First-principles data

4H-SiC [P6_3mc, no. 186], scandium–magnesium defect pair (Sc(Si)–Mg(Si)), most stable geometry for each charge state by HSE06 (remark: the spin is unsure; not checked against measurements) -> ΔV_rel (q = -1, EF = EV) 16.7 Å3, relaxation volume at charge -1, Fermi level at the bottom of the conduction band 16.3 Å3, dE_f/dε_∥ ((001) biaxial strain, tension positive, charge state -1, EF = E_VBM) -484 meV/%, dE_f/dε for uniaxial stress ∥ [100] (ε > 0 in tension, q = -1, EF = E_VBM, min. over orientations) -217 meV/%, max ∂E_form/∂ε for [100] uniaxial stress, tension positive, maximum taken over orientations, charge state q = -1, εF = VBM -157 meV/%